Simulation summary

A Sb dopant on a Ga site (Sb_Ga) in ZnInGaO4 in No. 160 (ordered model, neutral, 1e20 defects/cm³) was studied in r²SCAN + T-matrix and Boltzmann transport (remark: this method missed its lab check; the real, disordered material conducts heat much less well; rough, as an atom is too loosely held to be harmonic), where its average phonon-defect relaxation rate 1/τ at 0.5 THz, force-constant change only equals 0.41 ns⁻¹, its average phonon-defect relaxation rate 1/τ at 1 THz, force-constant change only equals 170 ns⁻¹, its average phonon-defect relaxation rate 1/τ at 1.5 THz, force-constant change only equals 29 ns⁻¹, its average phonon-defect relaxation rate 1/τ at 2 THz, force-constant change only equals 36 ns⁻¹, its average phonon-defect relaxation rate 1/τ at 3 THz, force-constant change only equals 57 ns⁻¹ and its average phonon-defect relaxation rate 1/τ at 4 THz, force-constant change only equals 50 ns⁻¹.
A C atom (in a molecule with no bond to the surface; bonded to H, 2 C and Hf; one of 10 alike) of intact adsorbed HfCp2Me2 on am-SiO2 with a surface OH concentration of 4.1 per nm² (coverage 0.69 per nm²) was studied in r²SCAN on r²SCAN+rVV10 geometries (remark: one small patch, and a learned potential made the glass; the surface is metastable, as it has a lower form), where its net Bader charge of the carbon atom in the ground state equals -0.13 e, its final-state partial charge on C from Bader analysis, including the charge of the core hole equals -1.26 e, its change in adsorbate Bader electron population from the ground state to the core-hole state (overestimates electron transfer) equals 0.05 and its spread of the C 1s initial-state shifts across like atoms (highest minus lowest) equals 0.41 eV.